Computed values

Calculations on Ag₂S₃SnTeZn (Cm) with HSE yield a theoretical minimum direct energy gap of 0.90 eV.

Calculations on AlBe₄Ge₃Hf₄ (P6̄m2) with GGA-PBEsol yield a shear modulus of 97 GPa and a modulus of elasticity of 235 GPa.

Calculations on YPtSe (P4/nmm) with r²SCAN+rVV10 yield a heat of formation of -1.57 eV per atom.

Calculations on CeS₆Ta₃ (P6₃22) (temperature: 300, mass of: S, mass: 79.0) with Boltzmann equation in r²SCAN, with S's mass set to 79 yield a mean relative phonon linewidth at 300 K (BTE, r2SCAN, one element's mass changed) of 0.49 %, a wave-like tunneling fraction of the lattice thermal conductivity at 300 K from the Boltzmann transport equation in r2SCAN with the mass of one element altered of 1.54 %, a 4-phonon to total scattering rate ratio τ_4ph⁻¹/τ_tot⁻¹ for heat-carrying modes with one element's mass rescaled (phonon BTE, r2SCAN, 300 K) of 3.0 % and a phonon mean free path at 50% cumulative lattice thermal conductivity at 300 K (BTE, r2SCAN, one element's mass changed) of 58.6 nm.

Calculations on Ir₂O₆PtRb (Cmmm) with r²SCAN yield a shear modulus of 83 GPa and a modulus of elasticity of 218 GPa.

Calculations on W2O3 (R-3c) with r²SCAN+U yield a crystallographic density Dx of 11.12 g/cm3.

With r²SCAN, we obtain for CaCoH3 (Pm-3m) a shear modulus of 69 GPa and a modulus of elasticity of 166 GPa.

Calculations on BaPd₃Sb₄ (Cmcm) with r²SCAN yield an average volume per atom of 26.0 Å³ per atom.

Calculations on GeOsSi (Cmce) with r²SCAN yield a heat of formation of -0.20 eV per atom.

Calculations on YGaO3 (P63cm) with a learned potential, quasi-harmonic to first order, on a structure that the potential relaxed and DFT didn't yield a thermal expansion coefficient along the c axis at 300 K from a machine-learned potential of -1.0 ×10⁻⁶ K⁻¹.

With r²SCAN with independent particles and HSE06's gap, where absorption reaches 1 per μm, we obtain for CsHgScSe₃ (Cmcm) (gap: HSE06, wavelength: 589, thickness: 500) a photon energy at α = 1 × 10⁴ cm⁻¹ of 2.42 eV.

With r²SCAN with spin-orbit coupling, we obtain for Bi2Te3-type indium(III) telluride a signed inversion gap at the r2SCAN level (positive if normal, negative if inverted) of -0.47 eV.